DFT-r2SCAN run on Hf at a Σ3(110) twist GB in bcc Mo, substituting on the most open Mo site, one solute atom per 0.84 nm² (remark: this method missed its lab check) finished: dopant or impurity segregation energy, bulk Mo substitutional site as zero (negative if trapped) = 0.04 eV